DFT results

| Formula | Case | Functional | Remark | Relative energy with respect to the ferroelectric Pca2_1 phase [meV per formula unit] |
|---|---|---|---|---|
| monoclinic (P21/c) HfO2 with Gd on 12.5% of the cation sites and compensating vacancies on 3.12% of the O sites | stress-free, one quasi-random Hf28Gd4O62 cell | r²SCAN+rVV10 | not checked against measurements | -16.5 |